hydroxylated wurtzite ZnO(0001) (5.6 bridging OH/nm²), surface O atom (bonded to 3 Zn, and to In of the adsorbate; 0.1 Å below the adsorbate-free surface's top heavy atom) beside the adsorbed product of the step O-H* + In(acac)3 → O-In(acac)2* + Hacac, coverage 0.92 per nm² | r²SCAN ΔSCF on r²SCAN+rVV10 geometries (remark: its lab check passed, but had no case like this; the slab has an unscreened polarization field; the product may have lower forms) | final-state term of ΔEB(O 1s) relative to the substrate peak: -0.05 eV